{"formula": "SrPb3", "sg": "No. 221", "case": "+3% equibiaxial strain in (111), other strain components zero", "xc": "SCAN", "remark": "doubtful", "average Fermi velocity [10⁵ m/s]": 5.179}
{"formula": "B2 YRh", "sg": "Pm-3m", "xc": "DFT (PBE)", "remark": "without LO-TO splitting", "highest optical phonon frequency at Γ [cm-1]": 136}
{"formula": "ordered PtGe0.25Si0.75", "sg": "No. 6", "case": "under uniaxial strain of -0.5% in the [010] direction", "xc": "DFT (PBE)", "cell volume per atom [Å³ per atom]": 15.7}
{"formula": "ScInO3", "sg": "No. 155", "case": "+2% (0001) biaxial strain", "xc": "mBJ", "remark": "doubtful: the differences between the cells may be largely numerical noise or rounding", "CBM effective mass [m0]": 0.48}
{"formula": "ordered Ge0.25Sn0.75O2", "sg": "No. 160", "xc": "DFT (PBEsol)", "cell volume per atom [Å³ per atom]": 26.6}
{"formula": "hexagonal CdS", "case": "+2.4% equibiaxial strain in (0001), other strain components zero", "observed": "unstrained CdS (greenockite, P63mc): refractive index 2.5; unstrained CdS (wurtzite, P63mc): electronic permittivity 5.2 (averaged)", "xc": "DFT (PBEsol)", "remark": "doubtful", "one-third of the trace of the high-frequency dielectric tensor": 6.397, "isotropically averaged refractive index n(λ → ∞)": 2.529}
{"formula": "CaMgO2", "sg": "P4/mmm", "xc": "DFT (PBE)", "cell volume per atom [Å³ per atom]": 12.2}
{"formula": "ZnGa2As2", "sg": "No. 65", "case": "using the MgGa2As2 cell parameters", "xc": "DFT-LDA", "remark": "doubtful: the k-mesh, or the interpolation on it, may be too coarse", "density of states N(E) averaged over approximately EF ± 0.2 eV [states/eV per atom]": 0.433}